silanol-terminated SiO2(101) in the α-cristobalite structure, α_OH = 4.9 OH/nm² (single silanols only), reaction O-SiH2(NHtBu)* + O3 → O-SiH(NHtBu)(OOOH)* (oxidant's insertion; following O-H* + SiH2(NHtBu)2 → O-SiH2(NHtBu)* + tBuNH2; the grafted Si is bonded to one O of the surface), 1.63 nm² supercell | transition-state theory on r2SCAN+rVV10 (remark: not checked against measurements; one determinant describes ozone poorly) | log rate (base 10, s⁻¹ per free site) with the gas at 1 Torr as the initial state, at 100 °C 4.6 | log rate (base 10, s⁻¹ per free site) with the gas at 1 Torr as the initial state, at 200 °C 4.0 | log rate (base 10, s⁻¹ per free site) with the gas at 1 Torr as the initial state, at 300 °C 3.7 | log rate (base 10, s⁻¹ per free site) with the gas at 1 Torr as the initial state, at 400 °C 3.5 | base-10 logarithm of the rate constant (s⁻¹) at 100 °C, with the adsorbed state as the initial state 11.0 | base-10 logarithm of the rate constant (s⁻¹) at 200 °C, with the adsorbed state as the initial state 11.2